Within r2SCAN+rVV10, Pd3AgBi (P21/m) is found to have a calculated band gap of 0.0 eV.